1. La2GaGe3 (Pmm2): r²SCAN real dielectric function ε1(633 nm) -9.0, imaginary part of the dielectric function at 633 nm 17
2. Sr2Cu3Zn5 (P-4m2): r²SCAN real dielectric function ε1(633 nm) -17, imaginary part of the dielectric function at 633 nm 12
3. BaScPt2Al (I-4m2): r²SCAN real dielectric function ε1(633 nm) -3.1, imaginary part of the dielectric function at 633 nm 17
4. Mn2WAl intermetallic (Fm-3m): r²SCAN real dielectric function ε1(633 nm) 8.2, imaginary part of the dielectric function at 633 nm 19